Simulation summary

DFT-PBEsol predicts that the β-MoGe₂ (110) surface (9.4 Å slab) has a DOS near EF (about ±0.2 eV) of 0.664 states/eV per atom.
DFT-PBEsol gives a substitutional B impurity at the Si site (site 10 of 11) in ordered Ge₀.₀₆₂₅Si₀.₉₃₇₅ [Amm2] (substitution level 1/30) an energy of substitution of 0.77 eV.
HSE06@PBE gives neutral antisite C on the Si sublattice (site 1 of 3) in SnSi₅C₆ [C2] (36 atoms/cell) a calculated largest spacing between adjacent energy levels near the Fermi level of 2.257 eV and a calculated energy gap between occupied and unoccupied states of 2.257 eV.
TPSS gives the In₃PAsSb (010) surface [Imm2] (8.9 Å slab) (remark: doubtful: it includes the strain energy of another functional's geometry) a surface formation energy of 0.40 J/m².
DFT-PBEsol gives Cl substituting for S in sulvanite-type Cu3TaS4 [P-43m] (6.25% Cl) an a-axis lattice constant of 5.445 Å, an average distance from the impurity site to the 4 nearest atoms of 2.648 Å and a ΔV_atom/V_atom of 0.470 %.
DFT-PBEsol gives the SnGe₂Te₃ (010) surface [Cm] (6.4 Å slab) an electron affinity (EA) of 4.17 eV.
MACE-MPA-0 (machine-learned potential) predicts that neutral interstitial C in TaMoN₂ [P3̄m1] (36-atom supercell, elemental reference states) has an E_f of 4.62 eV.
DFT-PBE gives a sheet of BiSbSTe2 an ionization potential (IP) of 5.23 eV.